Tb(SeO₃)F in P2₁/m | r²SCAN | conduction-band density-of-states effective mass: 2.3 m_e | effective density of states in the conduction band at 300 K: 8.5e+19 cm⁻³ | CB1–CB2 separation: 1.01 eV | hole effective mass mp*: 2.2 m_e | hole DOS mass mdh: 4.2 m_e | hole effective density of states (Nv) at 300 K: 2.1e+20 cm⁻³